trigonal ordered Mg$_{0.5}$Zn$_{0.5}$O (P3m1), neutral missing magnesium atom (site 1 of 3), 36-atom cell
functional: PW91
remark: doubtful: the moment doesn't fit the electron count, so bands are partly filled on this k-mesh
M$_{tot}$ per cell: 1.835 μ_B
maximum local spin moment: 0.395 μ_B

monoclinic ordered In$_{0.2}$Al$_{0.8}$P (Cm), neutral missing aluminum atom (site 2 of 4), 30-atom cell
functional: LDA
remark: doubtful: the moment doesn't fit the electron count, so bands are partly filled on this k-mesh
M$_{tot}$ per cell: 1.374 μ_B
maximum local spin moment: 0.409 μ_B